Simulation summary

Crystal & Space group & Functional & Result \\
\hline
Ca2Sc2Sb2P & I4/mmm, no. 139 & r2SCAN+rVV10 & plasma energy ħω_p 2.27 eV; root mean square (RMS) electron velocity on the Fermi surface 2.97 ×10⁵ m/s; interconnect figure of merit ρλ 30.5 ×10⁻¹⁶ Ω m²; ωp,min 1.03 eV; maximum plasma energy ħω_p 2.69 eV; figure of merit ρλ along the optimal transport axis 22.0 ×10⁻¹⁶ Ω m² \\
sodium phosphanide & C2/c, no. 15 & r2SCAN meta-GGA & E_form -0.27 eV/atom \\
CaAuAl4 & Cmcm & r2SCAN meta-GGA & abs. cross section per particle volume (small sphere in water, 400–700 nm) 11 μm²/μm³; abs. cross section per particle volume (small sphere in water, 700–1350 nm) 4.5 μm²/μm³ \\
Cr2NiRh & P4/mmm & r2SCAN meta-GGA & magnitude of the Ni quadrupole coupling constant 2.14 MHz; highest nuclear quadrupole resonance frequency of nickel 1.07 MHz; electric field gradient Vzz at Rh 0.62 ×10²¹ V/m²; rhodium electric field gradient (EFG) asymmetry parameter 0.00 \\